Computed values

We ran PET-MAD-S 1.6 (machine-learned potential) on Cs2KIrF6 (Fm-3m) and found that its bulk modulus is 37 GPa.
We ran optPBE-vdW on Sb incorporated on the Ge sublattice (next to 6 Hf and 3 Pd) in HfPdGe (P31m) (1/9 substitution) and found that its density of electronic states g(E) within roughly 0.4 eV on either side of the Fermi level is 0.362 states/eV per atom.